m-hafnium oxide, tungsten interstitial defect (W<sub>i</sub>), charge -3, spin 1/2, about C1 symmetry, nucleus: Hf with 7 O at 2.10 to 2.27 Å and 1 W at 2.57 Å, 2.57 Å from the atom with the most spin by r²SCAN on HSE06 geometries (remark: hardly checked against measurements for such a metal; this charge is never the stable one; the isotropic part lacks core polarization) → isotropic hyperfine coupling constant of ¹⁷⁷Hf 39.7 MHz, axial hyperfine constant b of hafnium-177 with A∥ = a + 2b 6.00 MHz
zinc-blende aluminum arsenide (space group F-43m), gallium-on-aluminum substitution (Ga<sub>Al</sub>), neutral defects at 1e20 cm⁻³ by r²SCAN + T-matrix and Boltzmann transport (remark: this method missed its lab check) → κ<sub>L</sub> (300 K, defect mass perturbation only) 63.1 W m-1 K-1, κ<sub>lat</sub> at room temperature with the defect modeled as a pure force-constant perturbation 97.7 W m-1 K-1
OH⁻-induced Si–O bond scission in Si(CH<sub>3</sub>)<sub>2</sub>(OH)–OSiH<sub>3</sub> (low-k OSG cluster model) in aqueous solution, microsolvated by 3 extra waters, 1 mol/L etchant, associative route by ωB97M-V/SMD//B3LYP-D4 (remark: this method missed its lab check; the change with temperature is unreliable) → Gibbs energy of activation at 80 °C taken as the largest increase from the reactants or any preceding minimum 69.1 kJ mol⁻¹, per-bond log10 TST rate (rate in s⁻¹) for 1 M etchant at T = 80 °C 2.7
amorphous SiBCN with 8% H (modelled as Si28B24N54C8H10), reaction Si-C + H2O → Si-OH + H-C of one molecule with one Si-C bond, at one 2.01 Å bond picked as typical, with the attacked Si bonded to 2 N and 2 C, and the leaving C to 4 Si at angles of 91°, 115° and 117° to the bond by PBE0-D3(BJ) on r²SCAN+rVV10 geometries (remark: the same calculation in r2SCAN+rVV10 missed its lab check on reaction energies; the glass is a bond-switching model; other bonds change too; this glass's gap and easiest reactions may be those of defects) → reaction energy ΔE referenced to the isolated molecule and the bare glass, negative if favorable 1.28 eV
V8N (space group P42/mnm), r2SCAN structure by HSE06 hybrid DFT → ρ₀λ product along a (constant mean free path approximation) 14.3 ×10⁻¹⁶ Ω m², product of bulk resistivity and electron mean free path for current along c, with constant mean free path 6.20 ×10⁻¹⁶ Ω m², resistivity-mean free path product ρλ in the constant-λ approximation (from the orientationally averaged conductivity) 9.94 ×10⁻¹⁶ Ω m²
Pd2Al3 (space group P-3m1), stoichiometric crystal by r²SCAN + transition-state theory with r²SCAN vibrations (remark: this method missed its lab check on diffusion in compounds; a lower path may exist) → activation energy for net-transport (non-tracer) diffusion of whole formula units in the basal plane at 300 °C 2.81 eV, log10 of the mass-transport (not tracer) diffusion coefficient of whole formula units in cm²/s at 100 °C in the basal plane -37.1, log10 of the mass-transport (not tracer) diffusion coefficient of whole formula units in cm²/s at 300 °C in the basal plane -23.9, log10 of the mass-transport (not tracer) diffusion coefficient of whole formula units in cm²/s at 400 °C in the basal plane -20.2, basal-plane Arrhenius prefactor of the formula-unit diffusivity for net mass transport, non-tracer 6 cm²/s, activation volume of the effective mass-transport diffusion coefficient of complete formula units, non-tracer, ⊥ c -0.18 atomic volumes
rearranged form of bare β-Ga2O3(010), after adsorbing 7.3 HCl per nm², removal of one surface atom as H2O(g), 1.37 nm² cell by RPBE//r²SCAN+rVV10 (remark: not checked against measurements; a rebuilt layer, which a real surface needn't reach; an upper bound) → lowest removal energy found among the sites, with any ligands supplied by the surface 0.95 eV
free-standing wurtzite (P6_3mc) ZnO(0001) slab with 3 cation layers, 2×2 periodicity, ion pairs adsorbed at 2 per 36 Å², OH⁻ on the positive side and H⁺ on the negative side by LDA on r²SCAN+rVV10 geometries (remark: not checked against measurements; sensitive to the arrangement of H) → vacuum level of the positively polarized surface relative to the negatively polarized surface -0.75 eV
Si-terminated C54-TiSi<sub>2</sub>(111) with an adlayer of CH, in-plane cell area 1.36 nm² by rev-vdW-DF2 (remark: not checked against measurements; the surface itself rearranges) → E<sub>f</sub> per adsorbate at 5.1 nm⁻² (average, referenced to CH<sub>4</sub>(g) and H<sub>2</sub>(g)) 1.10 eV, E<sub>f</sub> per adsorbate at 8.8 nm⁻² (average, referenced to CH<sub>4</sub>(g) and H<sub>2</sub>(g)) 1.30 eV, E<sub>f</sub> per adsorbate at 11.0 nm⁻² (average, referenced to CH<sub>4</sub>(g) and H<sub>2</sub>(g)) 1.38 eV, E<sub>f</sub> per adsorbate at 11.7 nm⁻² (average, referenced to CH<sub>4</sub>(g) and H<sub>2</sub>(g)) 1.50 eV
H<sub>2</sub>O* → OH* + H* on acac-precovered Ru(10-15) (1.8 acac/nm²), 1.69 nm² cell, acac: acetylacetonate by RPBE//rev-vdW-DF2 (remark: the barrier may be far too high, as the path may not begin at the reactant's lowest pose; any barrier to entering the layer is left out) → transition-state energy relative to the gas-phase reactant 0.53 eV
monoclinic zirconia (space group P2<sub>1</sub>/c), carbon–silicon defect pair (C<sub>O</sub>–Si<sub>Zr</sub>), charge +2, at a 3-fold site of O, C1 symmetry, atom: the defect's C, with 2 O, 1 Si and 1 Zr as neighbours by r2SCAN meta-GGA → largest wavenumber from the one-atom partial Hessian (rest of the lattice frozen) 903 cm⁻¹, single-atom vibrational frequency along the axis of intermediate stiffness with all other atoms frozen 715 cm⁻¹, single-atom vibrational frequency in the softest direction with all other atoms frozen 604 cm⁻¹
alpha-quartz silica, nitrogen-on-oxygen substitution (N<sub>O</sub>), charge +1, spin 1, about C1 symmetry, nucleus: O with 2 Si at 1.59 to 1.64 Å, 2.6 Å from the atom with the most spin by HSE06 hybrid DFT (remark: HSE06, which gave the structure, may spread the hole too far) → smallest-magnitude principal value of the ¹⁷O hyperfine tensor 0.08 MHz, oxygen-17 hyperfine interaction tensor eigenvalue with the middle absolute value -1.23 MHz, largest-magnitude principal value of the ¹⁷O hyperfine tensor -16.8 MHz, core-polarization contribution to the ¹⁷O isotropic hyperfine coupling constant 4.73 MHz